the aqueous cleavage of the Si-Cl bond of Si(SiH3)3-Cl (a cluster model of silicon after a halogen's etch) by water (helped by HF), 3 further explicit waters, etchant at 1 mol/L, associative path / PBE0-D3(BJ)/SMD//B3LYP-D4 (remark: this method missed its lab check; the change with temperature is unreliable; the vibrations don't confirm a saddle) / log10 of the Eyring rate per bond in s⁻¹ (80 °C, 1 mol/L of etchant): 5.3
breaking of the Si-O bond in a cluster model of SiO2, Si(OSiH3)(OH)2-OSiH3, on reaction with HF in the aqueous phase, 2 additional explicit H₂O, etchant at 1 mol L⁻¹, associative reaction path / PBE0-D3(BJ)/SMD//B3LYP-D4 (remark: this method missed its lab check; the change with temperature is unreliable) / log10 of the Eyring rate per bond in s⁻¹ (80 °C, 1 mol/L of etchant): 1.2
the aqueous cleavage of the B-O bond of B(OH)2-OPO(OH)2 (a cluster model of borophosphosilicate glass) by water, 3 further explicit waters, in pure water, associative path / PBE0-D3(BJ)/SMD//B3LYP-D4 (remark: this method missed its lab check; the change with temperature is unreliable) / log10 of the Eyring rate per bond in s⁻¹ (80 °C, in pure water): 8.3 / log10 of the Eyring rate per bond in s⁻¹ (160 °C, in pure water): 9.1
Si-H scission by HF2⁻ (aq., Si(OSiH3)3-H cluster for native Si oxide), 3 additional explicit H₂O, etchant at 1 mol L⁻¹, associative reaction path / DLPNO-CCSD(T)/CBS//B3LYP-D4 plus ωB97M-V/SMD solvation (remark: this method missed its lab check; the change with temperature is unreliable) / log10 of the Eyring rate per bond in s⁻¹ (80 °C, 1 mol/L of etchant): -2.1
the aqueous cleavage of the Si-H bond of Si(SiH3)(SnH3)(OH)-H (a cluster model of SiGeSn) by OH⁻, 3 further explicit waters, etchant at 1 mol/L, associative path / ωB97M-V/C-PCM//B3LYP-D4 (remark: this method missed its lab check; the change with temperature is unreliable) / log10 of the Eyring rate per bond in s⁻¹ (80 °C, 1 mol/L of etchant): 5.7
aqueous cleavage of the Ge-Ge bond of GeH2(GeH3)-GeH3 (a cluster model of germanium) by F⁻ with NH4⁺, 3 extra explicit H2O, [preassociated etchant] = 1 M, direct route, no adduct / r2SCAN-D4/SMD//B3LYP-D4 (remark: this method missed its lab check; the change with temperature is unreliable; ωB97M-V's barriers for Ge and SiGe are far above those from measured etch rates) / log10 of the Eyring rate per bond in s⁻¹ (80 °C, 1 mol/L of preassociated etchant): -10.5
reaction of H2O2 with Si(OSiH3)F2–OSiH3 (model compound for SiO2) in water that cleaves the Si–O linkage but not the reagent's O–O bond, 3 additional explicit H₂O, etchant at 1 mol L⁻¹, associative reaction path / ωB97M-V/C-PCM//B3LYP-D4 (remark: this method missed its lab check; the change with temperature is unreliable) / log10 of the Eyring rate per bond in s⁻¹ (80 °C, 1 mol/L of etchant): 0.1
cleavage of the Si–F bond in the Si(SiH3)3–F cluster model of halogen-etched silicon by OH⁻ in aqueous solution, 4 additional explicit H₂O, etchant at 1 mol L⁻¹, associative reaction path / ωB97M-V/C-PCM//B3LYP-D4 (remark: this method missed its lab check; the change with temperature is unreliable) / log10 of the Eyring rate per bond in s⁻¹ (80 °C, 1 mol/L of etchant): 9.1
Si-O bond breaking (silylated oxide or low-k film cluster: Si(CH3)3-OSi(OH)3, etching species: H2PO4⁻, solvent: water), extra explicit H2O: 3, etchant: 1 mol/L, pathway: direct, no adduct / ωB97M-V/C-PCM//B3LYP-D4 (remark: this method missed its lab check; the change with temperature is unreliable) / log10 of the Eyring rate per bond in s⁻¹ (80 °C, 1 mol/L of etchant): -6.2 / log10 of the Eyring rate per bond in s⁻¹ (160 °C, 1 mol/L of etchant): -4.5
the aqueous oxidation of the Si-Si bond of Si(SiH3)(CH3)(OH)-SiH3 (a cluster model of silicon with carbon) by peracetic acid, 3 further explicit waters, etchant at 1 mol/L, multistep oxidation / r2SCAN-D4/SMD//B3LYP-D4 (remark: this method missed its lab check; the change with temperature is unreliable) / log10 of the Eyring rate per bond in s⁻¹ (80 °C, 1 mol/L of etchant): -2.5
aqueous-phase H3PO4 attack cleaving the Zr–N linkage of the Zr(OH)3-NH2 cluster representing an oxidized zirconium nitride surface, 3 additional explicit water molecules, 1 M etchant, pathway in which the metal first binds the incoming group / LC-ωPBE-D3(BJ)/SMD//B3LYP-D4 (remark: this method missed its lab check; the change with temperature is unreliable; the metal has fewer neighbors than in many solids, so may react far more easily than its film; the metal may hold too few waters; ωB97M-V's barriers on metals are below measured ones) / log10 of the Eyring rate per bond in s⁻¹ (80 °C, 1 mol/L of etchant): 5.6 / log10 of the Eyring rate per bond in s⁻¹ (160 °C, 1 mol/L of etchant): 6.8
the aqueous oxidation of the Ge-Si bond of GeH2(SiH3)-SiH3 (a cluster model of SiGe) by HO2⁻, 3 further explicit waters, etchant at 1 mol/L, multistep oxidation / LC-ωPBE-D3(BJ)/SMD//B3LYP-D4 (remark: this method missed its lab check; the change with temperature is unreliable; ωB97M-V's barriers for Ge and SiGe are far above those from measured etch rates) / log10 of the Eyring rate per bond in s⁻¹ (80 °C, 1 mol/L of etchant): 1.4